Task: estimate the PBEsol result for zirconium germanate (ZrGeO4) [Cmmm, #65].
Answer: lowest optical phonon at the zone centre (negative if imaginary) 122.6 cm⁻¹ and mean electronic relative permittivity 4.936

Q: What does SevenNet-l3i5 (machine-learned potential) give for ZrN [P63/mmc] (-3% uniaxial strain along [1-100], other dimensions held) (remark: without LO-TO splitting)?
A: The highest zone-center phonon is 767 cm⁻¹.

Q: What does TPSS give for Ba2ZrPbO6 [P4/mmm, #123] (remark: doubtful: it includes the strain energy of another functional's geometry)?
A: The formation energy is -2.55 eV per atom.

Task: estimate the PBEsol result for ScInO3 [C2/m, #12] (on the lattice of GaInO3).
Answer: electron effective mass 0.44 electron masses

Task: estimate the PBE result for Ru5Ga3 [Cmmm, #65].
Answer: density 10.55 g/cm³, mean distance to the nearest neighbour 2.612 Å, lattice constant a 6.073 Å, lattice constant b 8.597 Å, lattice constant c 4.307 Å and mean distance from the Ru site to its 12 nearest neighbours 2.765 Å

Q: What does LDA give for AgIn [C2/m] (+1.5% biaxial strain in the (001) plane) (remark: doubtful)?
A: The energy relative to the unstrained cell is 2.655 meV/atom.

Task: estimate the PET-OMat-S (machine-learned potential) result for ordered Sn0.3125Ge0.3125Si0.375 [Cm, #8] (+2.25% biaxial strain in the (001) plane, other dimensions held).
Answer: energy relative to the unstrained cell 10.01 meV/atom and mean in-plane stress, positive in tension 2.603 GPa

Q: What does PBEsol give for InFeO3 [P63/mmc, #194] (-3% biaxial strain in the (0001) plane, other dimensions held)?
A: The mean distance to the nearest neighbour is 1.923 Å, the shortest distance from O to its first shell of neighbours is 1.852 Å and the longest distance from O to its first shell of neighbours is 1.886 Å.

Task: estimate the WC result for Bi3InN4 [Pm-3m].
Answer: density of states within about 0.2 eV of the Fermi level 0.200 states/eV per atom

Q: What does PBE+D3(BJ) give for TaW2MoS8 [P3m1, #156] (-1.5% uniaxial strain along [1-100])?
A: The density of states within about 0.4 eV of the Fermi level is 0.173 states/eV per atom, the energy relative to the unstrained cell is 2.934 meV/atom and the uniaxial stress, positive in tension is -3.361 GPa.

Q: What does r2SCAN give for TaW2 [Fmmm, #69] (-0.75% biaxial strain in the (001) plane) (remark: without LO-TO splitting)?
A: The highest zone-center phonon is 195 cm⁻¹.

Q: What does PBE give for alpha-sodium disulfide (-2% uniaxial strain along [1-100])?
A: The calculated band gap is 0.77 eV.

Task: estimate the PBE result for IrCoGeSi [P21].
Answer: lattice constant a 4.708 Å, lattice constant b 4.658 Å, lattice constant c 4.766 Å, density 11.18 g/cm³, mean distance to the nearest neighbour 2.400 Å and β of the conventional cell 90.89 °

Q: What does PBE+U give for Rb2CaV4O12 [I-4]?
A: The lattice constant a is 8.145 Å and the lattice constant c is 10.82 Å.

Q: What does PBEsol give for RhCo6Ni [Pm, #6]?
A: The density is 9.815 g/cm³, the mean distance to the nearest neighbour is 2.445 Å, the lattice constant a is 4.300 Å, the lattice constant b is 2.503 Å, the lattice constant c is 8.231 Å and the β of the conventional cell is 100.3 °.

Task: estimate the LDA result for ordered CaS0.5Se0.5 [P-6m2, #187] (remark: without LO-TO splitting).
Answer: highest zone-center phonon 246 cm⁻¹

Q: What does PBEsol give for TaRe2Mo2P5 [Amm2, #38]?
A: The density of states within about 0.2 eV of the Fermi level is 0.513 states/eV per atom.

Task: estimate the PBE+D3(BJ) result for NbTiS4 [P-6m2, #187].
Answer: volume 18.5 Å³ per atom

Q: What does PBEsol give for Ga3PAsSb [P3m1, #156] (on the lattice of In3PAsSb)?
A: The mean distance to the nearest neighbour is 2.596 Å and the mean distance from the Ga site to its 4 nearest neighbours is 2.669 Å.

Task: estimate the PBE result for Mo2Nb2S7Se [P3m1, #156].
Answer: calculated band gap 0.00 eV

Q: What does PBE give for AgAuCu3Al5 [Cm, #8]?
A: The volume is 15.6 Å³ per atom.

Task: estimate the r2SCAN result for MgZnGe2O4 [Cm, #8].
Answer: formation energy -1.59 eV per atom

Task: estimate the PBEsol result for InGa2As3 [I-4m2, #119] (-1.2% biaxial strain in the (001) plane).
Answer: lattice constant a 4.051 Å, lattice constant c 17.67 Å, density 5.487 g/cm³, mean distance to the nearest neighbour 2.480 Å, shortest distance from Ga to its first shell of neighbours 2.455 Å and longest distance from Ga to its first shell of neighbours 2.463 Å

Q: What does PBE give for Pb2HfTiO6 [I4/m, #87] (-1.5% uniaxial strain along [100])?
A: The volume is 13.2 Å³ per atom.

Task: estimate the PBEsol result for MgZnSi2N4 [Pc, #7] (at 5 GPa).
Answer: volume 10.2 Å³ per atom

Task: estimate the PBEsol result for Sn3C5Si4 [P3m1, #156].
Answer: density of states within about 0.4 eV of the Fermi level 0.286 states/eV per atom

Task: estimate the r2SCAN result for Ni3Sn2Sb2 [C2/m, #12] (+2% biaxial strain in the (001) plane, other dimensions held).
Answer: density of states within about 0.2 eV of the Fermi level 0.424 states/eV per atom, energy relative to the unstrained cell 10.55 meV/atom and mean in-plane stress, positive in tension 4.388 GPa

Q: What does PBEsol give for CuGa2Al3O8 [Cm, #8]?
A: The formation energy is -2.30 eV per atom.

Task: estimate the PBE result for LaZnSbO [P4/nmm, #129].
Answer: volume 21.7 Å³ per atom

Q: What does PBEsol give for a 2D slab of ZnPbO2?
A: The calculated smallest direct gap is 3.177 eV.

Q: What does HSE06@PBE give for ordered Cd0.5Zn0.5F2 [I41/a, #88]?
A: The calculated smallest direct gap is 5.726 eV.

Task: estimate the PBE result for CsKF2 [P4/mmm].
Answer: shear modulus (Hill average) 11.94 GPa, Young's modulus (Hill average) 30.73 GPa, elastic constant C11 39.56 GPa, elastic constant C12 19.62 GPa and elastic constant C13 12.75 GPa